Computed values

1. amorphous phase of In-Ga-Zn-O with 3:1:1 cation stoichiometry, O atom (bonded to 1 In and 2 Ga at 1.88 to 2.17 Å), quenched structure 5, no defects: r²SCAN (remark: such values missed their lab check; a learned potential made the glass) quadrupole coupling C_Q of ¹⁷O 5.38 MHz, field-gradient asymmetry η 0.78
2. bare NiSi(010), in the setting Pnma, whose b is the shortest axis, recoil ejection of Si from the surface, kick 25° from the outward normal at a random open azimuth to the Si atom, which has 4 Si-Ni and 1 Si-Si bonds to the surface and lies 0.01 Å below the highest atom, 1.13 nm² cell at 0 K: RPBE on r²SCAN geometries (remark: not checked against measurements) frozen-atom removal energy (to take neutral Si far away with every atom frozen) 5.37 eV
3. glassy HfOF$_2$, reaction Hf* + 4 F* + 3 C2H6(g) → Hf vacancy + HfF(C2H5)3(g) + 3 HF(g) at a top Hf atom (originally bonded to 6 F), 1.39 nm^2 surface supercell: rev-vdW-DF2//r²SCAN+rVV10 (remark: r2SCAN+rVV10 missed its lab check on which materials etch; one site of one small amorphous model) overall reaction energy per atom removed 9.54 eV
4. wurtzite gallium(III) nitride, substitutional calcium on the gallium site paired with substitutional zinc on the gallium site, charge -1, spin 1/2, about Cs symmetry, nucleus: N with 4 Ga at 1.93 to 1.96 Å, 2.9 Å from the atom with the most spin, mean of 2 alike: HSE net p spin on the atom (in its PAW sphere) 0.030 electrons
5. α-quartz silicon dioxide (P3$_2$21, No. 154), substitutional boron on the silicon site paired with substitutional phosphorus on the silicon site, total spin moment of 0 μB in the 0 charge state and 1 μB in the -1 charge state, with a metastable structure in the 0 charge state: HISS (remark: one charge is never the lowest (negative U); this method missed its lab check) transition level above valence band (0/-1) 8.41 eV, transition level below conduction band (0/-1) 0.57 eV
6. HZO (Pc, No. 7), substitutional aluminum on the zirconium site paired with substitutional yttrium on the zirconium site, polar orthorhombic phase, Hf and Zr in alternate (001) planes, charge -1, spin 1/2, about C1 symmetry, nucleus: Zr with 7 O at 2.06 to 2.25 Å, 3.6 Å from the atom with the most spin: PBEsol on HSE06 geometries (remark: this charge is never the stable one; the isotropic part lacks core polarization) axial ⁹¹Zr hyperfine coupling b (A∥ = a + 2b) -0.31 MHz
7. the reaction Ir(CH2CHCH2)3* → Ir(CH2CHCH2)2(CH2CCH2)* + H* on Ir(211) precovered with 7.7 CO per nm², 1.82 nm² cell: RPBE//rev-vdW-DF2 (remark: any barrier to entering the layer is left out) energy of the transition state relative to the gas-phase reactant 2.76 eV
8. SnF$_4$(001) slab, reaction Sn* + 4 F* + Zn(C2H5)2(g) → Sn vacancy + SnF3(C2H5)(g) + ZnF(C2H5)(g) at a top Sn atom (originally bonded to 6 F), 1.65 nm^2 surface supercell: HSE06-D3(BJ)//r²SCAN+rVV10 (remark: r2SCAN+rVV10 missed its lab check on which materials etch) overall reaction energy per atom removed 2.98 eV